DFT results

- Ag5Al6 [C2/m]: DFT-PBEsol (remark: without LO-TO splitting) highest zone-center phonon 334 cm⁻¹
- NbVO5 [P2_1/m]: CHGNet 0.3.0 (machine-learned potential) (remark: without LO-TO splitting) highest zone-center phonon 921 cm⁻¹
- K2SbBr5 [C2]: DFT-PBEsol (remark: without LO-TO splitting) highest zone-center phonon 168 cm⁻¹
- Nb2TiVO8 [Cmmm]: DFT-PBEsol (remark: without LO-TO splitting) highest zone-center phonon 684 cm⁻¹
- In4AlP4Sb [Imm2]: PET-OMat-S (machine-learned potential) (remark: without LO-TO splitting) highest zone-center phonon 379 cm⁻¹
- SrRhCoSi2 [I-4m2]: PET-OMat-S (machine-learned potential) (remark: without LO-TO splitting) highest zone-center phonon 388 cm⁻¹
- CaCdPH [P6_3mc]: PET-MAD-S 1.6 (machine-learned potential) (remark: without LO-TO splitting) highest zone-center phonon 1364 cm⁻¹
- InCrO3 [R-3]: SevenNet-0 (machine-learned potential) (remark: without LO-TO splitting) highest zone-center phonon 621 cm⁻¹
- K2YO6I [Fm-3m]: MACE-MPA-0 (machine-learned potential) (remark: without LO-TO splitting) highest zone-center phonon 705 cm⁻¹
- V4Al5 [I4/mmm]: PET-OMat-S (machine-learned potential) (remark: without LO-TO splitting) highest zone-center phonon 361 cm⁻¹
- FeIr5In4 [P4/mmm]: MACE-MPA-0 (machine-learned potential) (remark: without LO-TO splitting) highest zone-center phonon 208 cm⁻¹
- Ca3Pd2Au7 [C2/m]: PET-MAD-S 1.6 (machine-learned potential) (remark: without LO-TO splitting) highest zone-center phonon 204 cm⁻¹
- Sn4GeSe5 [I4]: DFT (r2SCAN) (remark: without LO-TO splitting) highest zone-center phonon 165 cm⁻¹
- Ca6AuZn5 [Cmmm]: PET-OMat-S (machine-learned potential) (remark: without LO-TO splitting) highest zone-center phonon 188 cm⁻¹
- Ti3MoSi4 [Cmc2_1]: MACE-MPA-0 (machine-learned potential) (remark: without LO-TO splitting) highest zone-center phonon 414 cm⁻¹
- HfPd2Au6 [C2/m]: DFT-PBEsol (remark: without LO-TO splitting) highest zone-center phonon 164 cm⁻¹